Computed values

compound	system	theory	remark	onset energy of the oxygen K-edge NEXAFS spectrum at the 0.25 Mb level [eV]	O K-edge XAS centroid (528–548 eV) [eV]	X-ray absorption peak energy Ep (O K edge, 1st of 2 peaks) [eV]	O K-edge photoabsorption peak location (no. 2 of 2) [eV]
amorphous InGaZnO4	O atom (neighbours In at 2.13 Å (which has 5 O), Ga at 2.17 Å (5 O), In at 2.21 Å (5 O), In at 2.25 Å (6 O); 2.35 Å from the defect) at an O vacancy (charge +2; the missing O was bonded to 3 In and 1 Zn; nearest metals In at 2.2 Å, In at 2.4 Å, Zn at 2.5 Å, In at 2.5 Å and Zn at 3.1 Å), 1 eV broadening, energy scale calibrated to ZnO's measured peak	r²SCAN with a full core hole	such values missed their lab check; a learned potential made the glass	531.32	538.13	532.4	538.9